AuBiO₂ (#99) | DFT-LDA (remark: doubtful: the average over energy may be far from the value at the Fermi level itself, and can even change the other way) | density of states within about 0.2 eV of the Fermi level: 0.209 states/eV per atom
As (Pm-3m) | DFT-LDA | density of states within about 0.2 eV of the Fermi level: 0.398 states/eV per atom
TiTaRu4 (F-43m) | GGA-PBE | density of states within about 0.2 eV of the Fermi level: 1.279 states/eV per atom
CaZrPd4P4 (C2/m), -1% biaxial strain in the (100) plane | GGA-PBE | density of states within about 0.2 eV of the Fermi level: 0.345 states/eV per atom | energy relative to the unstrained cell: 1.456 meV/atom | mean in-plane stress, positive in tension: -1.409 GPa
Ga₃Ge₂ (#127) | WC (remark: doubtful) | density of states within about 0.2 eV of the Fermi level: 0.374 states/eV per atom
Cd2HfSnO6 (P4/mmm), on the lattice of Sr2HfSnO6 | GGA-PBE (remark: doubtful) | density of states within about 0.2 eV of the Fermi level: 0.068 states/eV per atom
Mo (Im-3m), at 6 GPa | GGA-PBEsol | density of states within about 0.2 eV of the Fermi level: 0.616 states/eV per atom | mean Fermi velocity: 8.208 10⁵ m/s | melting point: 3012 K [lab value: Mo (Im-3m) at ambient pressure: melting point 2620 °C (polycrystal, arc melted)]
WP (P63mc) | r²SCAN | density of states within about 0.2 eV of the Fermi level: 0.609 states/eV per atom
ordered W₀.₅Mo₀.₅Se₃ (#123) | r²SCAN (remark: doubtful) | density of states within about 0.2 eV of the Fermi level: 0.675 states/eV per atom
KLaHfNbO₆ (#216), under an applied pressure of 1.5 GPa | GGA-PBE | density of states within about 0.2 eV of the Fermi level: 0.266 states/eV per atom
ReSSe (P63mc), at 1 GPa | r²SCAN (remark: doubtful: the k-mesh, or the interpolation on it, may be too coarse) | density of states within about 0.2 eV of the Fermi level: 0.685 states/eV per atom
RuCoNiSi₆ (#44), +1.5% [100]/[001] shear strain | GGA-PBEsol | density of states within about 0.2 eV of the Fermi level: 0.332 states/eV per atom
CsCl-type ScCu | r²SCAN | density of states within about 0.2 eV of the Fermi level: 0.633 states/eV per atom | mean Fermi velocity: 5.439 10⁵ m/s | shear modulus (Hill average): 43.90 GPa | Young's modulus (Hill average): 114.3 GPa | elastic constant C11: 142.7 GPa | elastic constant C12: 73.09 GPa
YCoGa₅ (#123), under an applied pressure of 3 GPa | BLYP | density of states within about 0.2 eV of the Fermi level: 0.294 states/eV per atom
HfZr2TiSi4 (Pm), +3% biaxial strain in the (001) plane, other dimensions held | GGA-PBE | density of states within about 0.2 eV of the Fermi level: 0.296 states/eV per atom | energy relative to the unstrained cell: 30.14 meV/atom | mean in-plane stress, positive in tension: 8.979 GPa
NiAs-type titanium monotelluride (#194) | AM05 | density of states within about 0.2 eV of the Fermi level: 0.755 states/eV per atom
WNb₃ (#51) | GGA-PBEsol | density of states within about 0.2 eV of the Fermi level: 1.047 states/eV per atom | shear modulus (Hill average): 44.29 GPa | Young's modulus (Hill average): 124.2 GPa
Ta₃CN₂ (#38) | RPBE | density of states within about 0.2 eV of the Fermi level: 0.217 states/eV per atom
Mo₂Ru₂CP₃ (#156) | rSCAN | density of states within about 0.2 eV of the Fermi level: 0.609 states/eV per atom
PbGe (#216) | r²SCAN | density of states within about 0.2 eV of the Fermi level: 0.145 states/eV per atom
Be₂RuPt (#123), under an applied pressure of 8 GPa | GGA-PBEsol | density of states within about 0.2 eV of the Fermi level: 0.565 states/eV per atom | mean Fermi velocity: 5.154 10⁵ m/s
TiSSe (#12) | PBE+D3(BJ) | density of states within about 0.2 eV of the Fermi level: 0.218 states/eV per atom | shear modulus (Hill average): 31.12 GPa | Young's modulus (Hill average): 75.17 GPa
Cu₂PbPAs (#99) | DFT-LDA | density of states within about 0.2 eV of the Fermi level: 0.325 states/eV per atom
TiNbC (#156), ε_biax = -1.5% in the (0001) plane, all other strains zero | GGA-PBE | density of states within about 0.2 eV of the Fermi level: 0.949 states/eV per atom | mean Fermi velocity: 2.619 10⁵ m/s | energy relative to the unstrained cell: 9.236 meV/atom | mean in-plane stress, positive in tension: -7.545 GPa
MnFe₂Pt (#156), in the unit cell of MnFe₂Co | WC (remark: doubtful) | density of states within about 0.2 eV of the Fermi level: 0.988 states/eV per atom | mean Fermi velocity: 3.522 10⁵ m/s
PbSrRu₂O₆ (#225), in the unit cell of BaSrRu₂O₆ | BLYP | density of states within about 0.2 eV of the Fermi level: 0.473 states/eV per atom | spin polarisation near the Fermi level: 7.56 % | largest spin moment on one atom: 1.131 μB
Bi₂O₂Te (bismuth oxytelluride) (#166) | r2SCAN+D4 | density of states within about 0.2 eV of the Fermi level: 0.138 states/eV per atom
TaSi₄C₂Ge₃ (#160) | rev-vdW-DF2 | density of states within about 0.2 eV of the Fermi level: 0.348 states/eV per atom
LiZn (#166) | PBE+D3 | density of states within about 0.2 eV of the Fermi level: 0.318 states/eV per atom
γ-TiCu, under an applied pressure of 1.5 GPa | GGA-PBEsol | density of states within about 0.2 eV of the Fermi level: 0.595 states/eV per atom | mean Fermi velocity: 3.974 10⁵ m/s
TaTiC₂ (#123) | GGA-PBE | density of states within about 0.2 eV of the Fermi level: 0.296 states/eV per atom | mean Fermi velocity: 6.970 10⁵ m/s
B2 HfCo, under an applied pressure of 12 GPa | GGA-PBEsol (remark: not the ground state; doubtful) | density of states within about 0.2 eV of the Fermi level: 1.022 states/eV per atom | largest spin moment on one atom: 0.000 μB | Drude plasma energy (mean over directions): 6.544 eV | resistivity times mean free path, ρλ (mean over directions): 5.689 10⁻¹⁶ Ω m²